{"formula": "BaTeSe2", "sg": "Pm", "xc": "r²SCAN+rVV10", "density [g/cm³]": 5.60}
{"formula": "Am3Si4", "sg": "Immm", "xc": "r2SCAN", "electrons per atom (filled shells, Am 6d)": 2.1, "band centre from the Fermi level (filled shells, Am 6d) [eV]": -2.87, "electrons per atom (filled shells, Am 5f)": 6.6, "band centre from the Fermi level (filled shells, Am 5f) [eV]": -0.71, "electrons per atom (filled shells, Si 3p)": 2.7, "band centre from the Fermi level (filled shells, Si 3p) [eV]": -3.41}
{"formula": "cubic HfRhCu4", "sg": "F-43m", "xc": "r2SCAN", "nearest neighbours (Cu–Cu) [Å]": 2.39, "nearest neighbours (Hf–Cu) [Å]": 2.82, "nearest neighbours (Rh–Cu) [Å]": 2.82}
{"formula": "monoclinic Na2BaAs4", "sg": "C2/c", "xc": "r²SCAN+rVV10", "nearest neighbours (As–As) [Å]": 2.43, "nearest neighbours (Na–As) [Å]": 3.02, "nearest neighbours (Ba–As) [Å]": 3.30}
{"formula": "tetragonal CuAgZn5", "sg": "P4/mmm", "xc": "r2SCAN", "elastic constant (C11) [GPa]": 152, "elastic constant (C12) [GPa]": 49.0, "elastic constant (C13) [GPa]": 87.0, "elastic constant (C33) [GPa]": 132, "elastic constant (C44) [GPa]": 59.2, "elastic constant (C66) [GPa]": 18.1}
{"formula": "Ba2AuGa", "sg": "R3m", "xc": "r²SCAN+rVV10", "states at Fermi level with spin-orbit coupling [per eV per atom]": 0.67}
{"formula": "Ca2Ni3ZnGe4", "sg": "P-4m2", "xc": "r2SCAN", "formation energy [eV/atom]": -0.50}
{"formula": "TiVSe4", "sg": "P2/m", "xc": "r²SCAN + SOC", "magnetic anisotropy constant [MJ/m³]": 0.19, "magnetic anisotropy energy [meV per magnetic atom]": 0.15, "spin magnetisation [T]": 0.11}